First-principles data

cubic CsKS (#216), (110) surface, 8.2 Å thick film; DFT-r2SCAN (remark: doubtful: it includes the strain energy of another functional's geometry); surface energy: 0.2 J m⁻²
AuIn2 (Fm-3m), (111) surface, 15.1 Å film; PET-OMat-S (machine-learned potential); surface energy: 0.5 J m⁻²
4H-silver (#194), (0001) surface, 4.8 Å thick film; SevenNet-0 (machine-learned potential); surface energy: 0.8 J m⁻²; vs observed: Ag (Fm-3m): mean surface energy 1.14 J/m² (crystal-vapour)
monoclinic AgGaSeTe (#8), (010) surface, 7.9 Å thick film; r2SCAN+rVV10 (remark: doubtful: it includes the strain energy of another functional's geometry); surface energy: 0.3 J m⁻²
cubic K2SiF6 (Fm-3m), (110) surface, 8.6 Å film; DFT-PBE (remark: doubtful: it includes the strain energy of another functional's geometry); surface energy: 0.2 J m⁻²
hexagonal IrCuAl2 (#186), (10-10) surface, 7.2 Å thick film; revPBE (remark: doubtful: it includes the strain energy of another functional's geometry); surface energy: 1.7 J m⁻²
monoclinic RuVO4 (#14), (010) surface, 7.2 Å thick film; DFT-PBEsol; surface energy: 1.3 J m⁻²
BaSiN2 (Cmce), (001) surface, 11.3 Å film; DFT-PBEsol; surface energy: 1.5 J m⁻²
orthorhombic aluminum niobate (#65), (010) surface, 13.2 Å thick film; MACE-MPA-0 (machine-learned potential); surface energy: 0.4 J m⁻²
trigonal GaAlInP3 (#156), (11-20) surface, 4.0 Å thick film; SevenNet-l3i5 (machine-learned potential); surface energy: 0.6 J m⁻²
L10 NiCu (#123), (101) surface, 12.0 Å thick film; DFT-PBE (remark: doubtful: it includes the strain energy of another functional's geometry); surface energy: 1.9 J m⁻²
MgZr3 (Pm-3m), (111) surface, 10.2 Å film; EAM (force field); surface energy: 1.3 J m⁻²
rhombohedral IrPd (#166), (10-11) surface, 9.5 Å thick film; DFT-PBE; surface energy: 1.9 J m⁻²
YScN2 (P4/mmm), (110) surface, 11.8 Å film; DFT-PBE; surface energy: 0.9 J m⁻²
Fe3CoPdNi (Amm2), (010) surface, 3.6 Å film; DFT (LDA); surface energy: 2.7 J m⁻²
C54 TiSi2 (Fddd), (001) surface, 4.3 Å film; DFT-r2SCAN; surface energy: 1.9 J m⁻²
Ta2V3Si (P63/mmc), (10-10) surface, 8.4 Å film; PET-OMat-S (machine-learned potential); surface energy: 2.6 J m⁻²
D022 NbPd3, (100) surface, 7.8 Å thick film; PET-OMAD-S (machine-learned potential); surface energy: 2.2 J m⁻²
cubic potassium iodide (#225), (001) surface, 7.2 Å thick film; DFT-PBE; surface energy: 0.1 J m⁻²; vs observed: surface energy 0.139 J/m² ((001) face, extrapolated to 0 K, cleavage or contact angle)
orthorhombic YSc2N3 (#71), (010) surface, 9.4 Å thick film; DFT-PBEsol (remark: doubtful: it includes the strain energy of another functional's geometry); surface energy: 1.2 J m⁻²
tetragonal ruthenium(IV) oxide (#141), (110) surface, 4.0 Å thick film; MACE-MPA-0 (machine-learned potential); surface energy: 1.4 J m⁻²
AuInTe2 (R3m), (11-20) surface, 6.8 Å film; PET-OMat-S (machine-learned potential); surface energy: 0.2 J m⁻²
beta-Zn2V2O7 (C2/m), (110) surface, 10.1 Å film; PET-MAD-S 1.6 (machine-learned potential); surface energy: 0.5 J m⁻²
trigonal ordered Mg0.25Zn0.75S0.5Se0.5 (#156), (11-20) surface, 4.0 Å thick film; PW91 (remark: doubtful: it includes the strain energy of another functional's geometry); surface energy: 0.3 J m⁻²